Hg2Zn3Se3Te2 [R3m] was studied in TM, where its computed electronic band gap equals 0.0 eV.
rhombohedral TlGaF6 [R-3] was studied in revM06, where its computed electronic band gap equals 7.3 eV.
rhombohedral Sc5CuSe6S2 [R3m] (+0.5% (0001) biaxial strain) was studied in N12-SX, where its computed electronic band gap equals 1.9 eV.
Within HSE06, cubic thallous fluoride (TlF) [Fm-3m] is found to have a computed electronic band gap of 3.0 eV.
CuInGa4Se8 [P-42m] was studied in r2SCAN, where its computed electronic band gap equals 0.7 eV.
Within PBEsol, orthorhombic W4Ru2CoCu [Amm2] (uniaxially strained by +2% along [001]) is found to have a computed electronic band gap of 0.0 eV.
orthorhombic silicon monoselenide (SiSe) [Imma] was studied in GW (G0W0 from HSE06), where its computed electronic band gap equals 1.3 eV.
Within HSE06+D3(BJ), triclinic HfPtS4 [P-1] (keeping the HfPtSe4 lattice) (remark: doubtful: a control may not isolate what it is meant to, or may not be quite as described) is found to have a computed electronic band gap of 1.9 eV.